| crystal | symmetry | method | result |
|---|---|---|---|
| HfTiAu2 | P4mm | r2SCAN | distance between the nearest titanium and gold atoms 2.75 Å; distance between the nearest hafnium and gold atoms 2.83 Å |
| trigonal Zn2CaBaGe2 | P-3m1 | r2SCAN | distance between the nearest zinc and germanium atoms 2.51 Å; distance between the nearest calcium and zinc atoms 3.17 Å; distance between the nearest barium and germanium atoms 3.49 Å |
| monoclinic W3Ti2As4 | Cm | r2SCAN | distance between the nearest titanium and arsenic atoms 2.48 Å; distance between the nearest tungsten and arsenic atoms 2.53 Å |
| trigonal SrTiAs2O8 | P-3 | r2SCAN | distance between the nearest arsenic and oxygen atoms 1.65 Å; distance between the nearest titanium and oxygen atoms 1.94 Å; distance between the nearest strontium and oxygen atoms 2.83 Å |
| La8ZnIn2 | C2/m | r2SCAN | distance between the nearest lanthanum and zinc atoms 3.10 Å; La–La nearest-neighbor distance 3.22 Å; distance between the nearest lanthanum and indium atoms 3.35 Å |
| Pd6Te | R-3m | r2SCAN | Pd–Pd nearest-neighbor distance 2.58 Å; distance between the nearest palladium and tellurium atoms 2.69 Å |
| C4H6N8S2 | P21/c | r²SCAN+rVV10 | distance between the nearest carbon and hydrogen atoms 1.09 Å; N–N nearest-neighbor distance 1.29 Å; distance between the nearest carbon and nitrogen atoms 1.32 Å; distance between the nearest carbon and sulfur atoms 1.75 Å |
| orthorhombic Sn4Rh4La3 | Immm | r2SCAN | distance between the nearest rhodium and tin atoms 2.71 Å; distance between the nearest lanthanum and rhodium atoms 3.07 Å |
| monoclinic Ti5Te6Se2 | C2/m | r²SCAN+rVV10 | distance between the nearest titanium and selenium atoms 2.50 Å; distance between the nearest titanium and tellurium atoms 2.73 Å |
| trigonal Zn2Pt2YSr | P-3m1 | r2SCAN | distance between the nearest platinum and zinc atoms 2.54 Å; distance between the nearest yttrium and platinum atoms 3.02 Å; distance between the nearest strontium and zinc atoms 3.36 Å |
| cubic Ga4Ni | Im-3m | r2SCAN | distance between the nearest nickel and gallium atoms 2.39 Å |
| MgTi | Pmmn | r2SCAN | Ti–Ti nearest-neighbor distance 2.81 Å; Mg–Mg nearest-neighbor distance 2.93 Å |
| RbEr2Cu3S5 | Cmcm | r2SCAN | distance between the nearest copper and sulfur atoms 2.28 Å; distance between the nearest erbium and sulfur atoms 2.64 Å; distance between the nearest rubidium and sulfur atoms 3.29 Å |
| monoclinic Ag2NaSbBr8 | P2/m | r²SCAN+rVV10 | distance between the nearest silver and bromine atoms 2.67 Å; distance between the nearest antimony and bromine atoms 2.67 Å; distance between the nearest sodium and bromine atoms 2.84 Å |
| orthorhombic Zn5Ag5Y2 | Pmmm | r2SCAN | Zn–Zn nearest-neighbor distance 2.62 Å; distance between the nearest silver and zinc atoms 2.70 Å; distance between the nearest yttrium and silver atoms 3.02 Å |
| tetragonal SnPdRhNi | I-4m2 | r2SCAN | distance between the nearest nickel and palladium atoms 2.70 Å; distance between the nearest nickel and rhodium atoms 2.70 Å; distance between the nearest rhodium and tin atoms 2.70 Å |
| tetragonal PdRuHf2 | P4/mmm | r2SCAN | distance between the nearest hafnium and ruthenium atoms 2.80 Å; distance between the nearest hafnium and palladium atoms 2.87 Å |
| cubic Cu4RhMg | F-43m | r2SCAN | Cu–Cu nearest-neighbor distance 2.39 Å; distance between the nearest magnesium and copper atoms 2.80 Å; distance between the nearest rhodium and copper atoms 2.80 Å |
| monoclinic PaPb2Cl8 | C2/m | r²SCAN+rVV10 | distance between the nearest lead and chlorine atoms 2.60 Å; distance between the nearest protactinium and chlorine atoms 2.65 Å |
| tetragonal Pd2Sr2Ba | P4/mbm | r2SCAN | Pd–Pd nearest-neighbor distance 2.80 Å; distance between the nearest strontium and palladium atoms 3.27 Å; distance between the nearest barium and palladium atoms 3.30 Å |
| La2AuGa3Al4 | P-4m2 | r2SCAN | distance between the nearest gallium and aluminum atoms 2.53 Å; distance between the nearest gold and aluminum atoms 2.58 Å; distance between the nearest lanthanum and gallium atoms 3.33 Å |
| monoclinic AlNb4Ta | C2/m | r2SCAN | Nb–Nb nearest-neighbor distance 2.78 Å; distance between the nearest tantalum and niobium atoms 2.82 Å; distance between the nearest niobium and aluminum atoms 2.84 Å |
| monoclinic Ti2ULi2S6 | C2/m | r2SCAN | distance between the nearest titanium and sulfur atoms 2.49 Å; distance between the nearest lithium and sulfur atoms 2.56 Å; distance between the nearest uranium and sulfur atoms 2.66 Å |
| monoclinic PuScNa2S4 | P2/m | r2SCAN | distance between the nearest scandium and sulfur atoms 2.62 Å; distance between the nearest plutonium and sulfur atoms 2.77 Å; distance between the nearest sodium and sulfur atoms 2.85 Å |
| monoclinic Ga2Zn5Sr5 | C2/m | r2SCAN | distance between the nearest zinc and gallium atoms 2.55 Å; Zn–Zn nearest-neighbor distance 3.09 Å; distance between the nearest strontium and gallium atoms 3.23 Å |
| orthorhombic Cu2SrOSe | Cmcm | r2SCAN | distance between the nearest copper and oxygen atoms 2.02 Å; distance between the nearest copper and selenium atoms 2.48 Å; distance between the nearest strontium and oxygen atoms 2.64 Å |
| Cu2(SeH)Se | C2/m | r²SCAN+rVV10 | distance between the nearest hydrogen and selenium atoms 1.47 Å; distance between the nearest copper and selenium atoms 2.38 Å |
| monoclinic Ta3ULi2N6 | C2/m | r2SCAN | distance between the nearest tantalum and nitrogen atoms 2.09 Å; distance between the nearest lithium and nitrogen atoms 2.26 Å; distance between the nearest uranium and nitrogen atoms 2.27 Å |
| monoclinic Ni5FeTi6 | P2/m | r2SCAN | distance between the nearest titanium and nickel atoms 2.50 Å; distance between the nearest titanium and iron atoms 2.57 Å |
| monoclinic PdNi3Zr2HfAs4 | Pm | r2SCAN | distance between the nearest nickel and arsenic atoms 2.34 Å; distance between the nearest palladium and arsenic atoms 2.50 Å; distance between the nearest hafnium and arsenic atoms 2.60 Å; distance between the nearest zirconium and arsenic atoms 2.73 Å |
| monoclinic TbSmNa2Se4 | P2/m | r²SCAN+rVV10 | distance between the nearest terbium and selenium atoms 2.88 Å; distance between the nearest samarium and selenium atoms 2.91 Å; distance between the nearest sodium and selenium atoms 2.99 Å |
| tetragonal In2Pd9V | P4/mmm | r2SCAN | Pd–Pd nearest-neighbor distance 2.71 Å; distance between the nearest vanadium and palladium atoms 2.71 Å; distance between the nearest palladium and indium atoms 2.79 Å |